Calculated properties

[DFT-PBEsol] La2Pt6Zn, (0001) slab, thickness ≈ 12 Å, indices referred to the ordered cell, Ir substituted for the outermost Pt: avg. NN distance rNN = 2.652 Å, out-of-plane distance between the outermost atoms = 9.916 Å, substituent–host NN distance in the slab = 2.544 Å
[DFT-r2SCAN] HfRhNi4 (#216), iridium dopant on a rhodium site (IrRh), 1 out of 4: average DOS within approximately ±0.4 eV of the Fermi level = 1.223 states/eV per atom
[mBEEF] TeAsCl (#186), free-standing 2D crystal, 1 monolayer: calculated energy band gap = 1.94 eV
[DFT (LDA)] Sn2Ge6Se7Te (Pm): calculated max. energy gap near EF = 0.624 eV, calculated occupied-unoccupied gap = 0.624 eV
[vdW-DF-cx] InTaOBr4 (#1), neutral hydrogen in an interstitial position (H_i), 28-atom cell, μi = μi(pure element) (remark: doubtful: it includes the strain energy of another functional's geometry): energy of formation = 0.77 eV
[DFT-HSE06] LaSbO4 (001) surface (#88), 11.6 Å thick film: valence band maximum below the vacuum level = 8.26 eV
[DFT-r2SCAN] AlB2-type YB2, iridium dopant on an yttrium site (IrY), 1 out of 8: substitution energy E_sub = 1.62 eV
[PET-OMat-S (machine-learned potential)] Ti2Ru4Ni2AlSi3 (#107): heat of formation = -0.62 eV/atom